DFT results

formula, symmetry, case, method, remark, result
NbWSi2C4, P3m1, -, r2SCAN+SOC, -, DOS near E_F (about ±0.2 eV) 0.333 states/eV per atom
NiSiP, F-43m, -, MS2, -, DOS near E_F (about ±0.2 eV) 0.571 states/eV per atom; average electron speed at the Fermi level 5.282 10⁵ m/s
Al6Zr2Y, P6/mmm, -, r2SCAN, -, DOS near E_F (about ±0.2 eV) 0.319 states/eV per atom
Pt5Mn, Cmmm, -, PBEsol, -, DOS near E_F (about ±0.2 eV) 1.056 states/eV per atom; spin polarisation near the Fermi level 22.35 %; shear modulus (VRH average) 91.60 GPa; modulus of elasticity (Hill average) 245.6 GPa; largest atomic spin magnetic moment 3.728 Bohr magnetons; ν (Hill average) 0.341
Al5IrRh4, P4/mmm, -, PBEsol, -, DOS near E_F (about ±0.2 eV) 0.246 states/eV per atom; shear modulus (VRH average) 109.9 GPa; modulus of elasticity (Hill average) 282.6 GPa; elastic stiffness coefficient c11 346.4 GPa; elastic stiffness coefficient c12 156.5 GPa; elastic stiffness coefficient c13 157.1 GPa
NiHfTi, Fmmm, fixed TiTaNi cell, r2SCAN, -, DOS near E_F (about ±0.2 eV) 0.937 states/eV per atom; orientationally averaged unscreened plasma frequency 2.541 eV; (ρλ)_avg over directions 19.01 10⁻¹⁶ Ω m²
ZnPdY, Cmcm, -, HSE06, -, DOS near E_F (about ±0.2 eV) 0.445 states/eV per atom
Al2PtZr6, P-62m, -, HSE06, -, DOS near E_F (about ±0.2 eV) 0.757 states/eV per atom; shear modulus (VRH average) 59.51 GPa; modulus of elasticity (Hill average) 152.7 GPa; elastic stiffness coefficient c11 196.1 GPa; elastic stiffness coefficient c12 83.74 GPa; elastic stiffness coefficient c13 75.75 GPa
Mo2VTiO6, R3, under biaxial strain of +2.4% in the (0001) plane, LDA, doubtful, DOS near E_F (about ±0.2 eV) 0.728 states/eV per atom; spin polarisation near the Fermi level -8.53 %; largest atomic spin magnetic moment 1.056 Bohr magnetons
La2CuZn, R3m, -, HSE06+D3(BJ), doubtful: it relaxed to a cell whose proportions differ from the given one's by over 8%, DOS near E_F (about ±0.2 eV) 0.754 states/eV per atom; average electron speed at the Fermi level 3.756 10⁵ m/s
L10 PtV, -, -, r2SCAN+SOC, "doubtful: the average over energy may be far from the value at the Fermi level itself, and can even change the other way", DOS near E_F (about ±0.2 eV) 0.626 states/eV per atom
WZrS2Te2, P3m1, under 6 GPa, LDA, -, DOS near E_F (about ±0.2 eV) 0.648 states/eV per atom
Al4AuAg3, P4/mmm, -, r2SCAN+SOC, -, DOS near E_F (about ±0.2 eV) 0.240 states/eV per atom
In3Te4, R-3m, "+1% biaxial strain in the (0001) plane, other dimensions held", LDA, -, "DOS near E_F (about ±0.2 eV) 0.244 states/eV per atom; E_strained − E_unstrained 2.032 meV/atom; average in-plane normal stress (+ tensile, − compressive) 1.071 GPa"
Fe2MnSi, Fm-3m, sheared by +3.6% between the [110] and [001] axes, PBEsol, -, DOS near E_F (about ±0.2 eV) 0.995 states/eV per atom; average electron speed at the Fermi level 1.330 10⁵ m/s; spin polarisation near the Fermi level 98.05 %; largest atomic spin magnetic moment 2.399 Bohr magnetons; E_strained − E_unstrained 7.896 meV/atom; shear component of the stress tensor 6.684 GPa
ZnGeN2, P63/mmc, -, N12, doubtful: the cell isn't fully relaxed, DOS near E_F (about ±0.2 eV) 0.160 states/eV per atom; elastic stiffness coefficient c11 112.8 GPa; elastic stiffness coefficient c12 55.99 GPa; elastic stiffness coefficient c13 63.38 GPa; elastic stiffness coefficient c33 388.9 GPa; elastic stiffness coefficient c44 -56.09 GPa